{"formula": "reaction Rh(cod)(Cp)* → Rh(cyclo[CH2CH2CHCHCH2CHCHCH])(Cp)* + H* on Rh(111)", "case": "cod: 1,5-cyclooctadiene", "xc": "harmonic transition-state theory on rev-vdW-DF2", "remark": "this method missed its lab check on barriers; a bond is so stretched that an adsorbate may be little more than its pieces", "log10 of the reverse rate constant in s⁻¹ at 300 °C, per site at unit coverages": -7.7}
{"formula": "amorphous InGaZnO4", "case": "O atom (neighbours Ga at 1.85 Å (which has 4 O), Ga at 1.89 Å (4 O), In at 2.03 Å (4 O); 2.65 Å from the defect) at an O vacancy (charge +1; the missing O was bonded to 1 In and 2 Ga; nearest metals Ga at 2.2 Å, In at 2.3 Å, Ga at 2.9 Å, In at 2.9 Å and Zn at 3.6 Å)", "xc": "LAK on r2SCAN geometries", "remark": "not checked against measurements; a learned potential made the glass; this form is never the stable one in HSE06", "isotropic component of the ¹⁷O hyperfine tensor [MHz]": -86.0, "¹⁷O hyperfine principal value (smallest in magnitude) [MHz]": -76.0, "principal ¹⁷O HFCC (middle in magnitude) [MHz]": -76.0, "¹⁷O hyperfine coupling Azz (largest-magnitude principal value) [MHz]": -106}